Calculated properties

In₇GaAs₄P₄ in Pm
functional: PET-OMat-S (machine-learned potential)
min. optical phonon freq. at Γ (imag. as negative): 37.93 1/cm